Computed values

MgCd2SSe2 (Cmc2_1), (010)-oriented surface, 3.6 Å thick | r2SCAN | calculated band gap 2.76 eV
CuFeSb (P4/nmm), (100)-oriented surface, 5.8 Å thick | PBEsol+DMFT | calculated band gap 0.00 eV